At the DD-RSH-CAM with spin-orbit coupling level, Li2KAs (Pmmn) shows a theoretical bandgap of 1.85 eV.

At the DD-RSH-CAM with spin-orbit coupling level, SrLi2SiSe4 (I-42m) shows a theoretical bandgap of 3.44 eV.

At the DD-RSH-CAM level, ScAl3N4 (Pmn21) shows a theoretical bandgap of 5.73 eV.

At the r2SCAN+rVV10 level, ZnCd2CaSe4 (I-4) shows a theoretical bandgap of 1.79 eV.

At the HSE06 hybrid DFT level, PbRb4P2Se8 (Ibam) shows a theoretical bandgap of 2.65 eV. When PbRb4P2Se8 (orthorhombic) is measured, the band gap is 2.22 eV.

According to HSE06 hybrid DFT, CdIn2GeSb4 (I-42m) has a theoretical bandgap of 0.23 eV.

At the DD-r2SCANH with spin-orbit coupling level, MoYN2 (P-1) shows a theoretical bandgap of 0.54 eV.

According to HSE06 hybrid DFT, double perovskite InBa2SbO6 has a theoretical bandgap of 2.74 eV.